| compound | space group | system | theory | result |
|---|---|---|---|---|
| TaMnIrRh | I-4m2, #119 | neutral antisite iridium on the manganese sublattice, 32 atoms per supercell, pure elements as reference | DFT-PBEsol | formation enthalpy -0.3 eV |
| MnSn2SbO8 | Cmmm, #65 | neutral oxygen monovacancy (next to 1 Mn, 1 Sb and 1 Sn), 24-atom supercell | HSEsol | net magnetic moment of the simulation cell (spin only) 8 Bohr magnetons; maximum site-projected spin moment 3.761 Bohr magnetons |